Calculated properties

Re at the Σ3 (112)[1-10] symmetric tilt grain boundary in bcc Mo, most stable site, one solute atom per 0.73 nm² by r2SCAN meta-GGA -> solute-to-nearest-Mo distance for the Re solute 2.68 Å, Re solute charge from Bader analysis -0.81 e, Voronoi volume of the Re solute 15.7 Å³